Crystal; Symmetry; System; Functional; Remark; Fermi contact term of the ¹¹⁹Sn hyperfine interaction [MHz]; Axial component b of the tin-119 hyperfine tensor (A∥ = A_iso + 2b) [MHz]
rutile SnO2; P42/mnm; N on O's site next to Sb on Sn's site, charge +1, spin 1/2, about Cs symmetry, nucleus: Sn with 5 O at 2.04 to 2.13 Å and 1 N at 2.14 Å, 2.14 Å from the atom with the most spin; HSE06; the isotropic part lacks core polarization; 309; 9.63